Within DFT-r2SCAN, a neutral Si vacancy (next to 6 Au and 3 Y) in YAuSi (P31m) (27-atom cell) is found to have an electronic DOS in a window of about ±0.4 eV centered on the Fermi energy of 0.272 states/eV per atom.
Within DFT-HSE06, tetragonal Tl₂SeI₄ (I4/mmm, tetragonal) is found to have a unit-cell edge length a of 8.160 angstrom, a c lattice constant of 9.174 angstrom, a D_calc of 5.412 g/cm^3, a mean NN distance of 3.050 angstrom and a shortest nearest-neighbor distance of 2.796 angstrom.
Within DFT-PBEsol, the (001) surface of Ba5P4 (Cmce) (8.3 Å film) is found to have an electron affinity (EA) of 1.32 eV.
cubic NiBiSe (P2₁3, cubic) was studied in DFT (LDA) (remark: doubtful: it includes the strain energy of another functional's geometry), where its formation energy per atom equals -0.18 eV/atom.
Within HSEsol, the trigonal ordered Mg₀.₂₅Zn₀.₇₅S₀.₂₅Se₀.₇₅ (112̄0) surface (P3m1, trigonal) (4.0-Å-thick slab) is found to have a theoretical minimum direct band gap of 3.899 eV.
MnAl3 (P42/mnm) was studied in DFT-PBEsol (remark: without LO-TO splitting), where its highest-frequency Γ mode without LO–TO splitting equals 429 1/cm.
A neutral Sr vacancy in cubic Sr₃LaFe₄O₁₂ (Im3̄m, cubic) (40-atom supercell) was studied in r2SCAN+rVV10, where its electronic DOS in a window of about ±0.4 eV centered on the Fermi energy equals 0.165 states/eV per atom and its highest spin magnetic moment among all atomic sites equals 3.297 Bohr magnetons.
tetragonal Ca₅Zn₄Ga (P4/mmm, tetragonal) was studied in DFT-HSE06, where its electronic DOS in a window of about ±0.2 eV centered on the Fermi energy equals 0.520 states/eV per atom.
Within DFT-r2SCAN, Zn at the Ag position (6-fold site) in triclinic BaAg₂Bi₂ (P1̄, triclinic) (substitution level 1/12) is found to have a substitution energy E_sub of -0.16 eV.
Within DFT-HSE06, the orthorhombic In₂SnTeO₈ (010) surface (Cmmm, orthorhombic) (3.5-Å-thick slab) is found to have a theoretical minimum direct band gap of 2.444 eV.
A slab model of the (101) surface of Ca₅Ag₄Zn (slab thickness ca. 7 Å, Miller indices {510} referred to the underlying cubic lattice) was studied in N12, where its electronic DOS in a window of about ±0.2 eV centered on the Fermi energy equals 0.651 states/eV per atom.
The (010) surface of Na6MgSn2 (C2/m) (10.9 Å film) was studied in DFT-PBEsol, where its work function φ equals 3.27 eV.